{"formula": "Hg4MgSe4Te", "sg": "No. 119", "xc": "MS1", "calculated bandgap [eV]": 0.0}
{"formula": "AlFe5Ti4", "sg": "No. 123", "xc": "HSE06", "calculated bandgap [eV]": 0.0}
{"formula": "Al3As5B2", "sg": "No. 119", "xc": "HISS", "calculated bandgap [eV]": 1.6}
{"formula": "Cu4Ni4Pt(100)", "sg": "No. 139", "case": "film thickness 7.6 Å", "xc": "HSE03", "calculated bandgap [eV]": 0.0}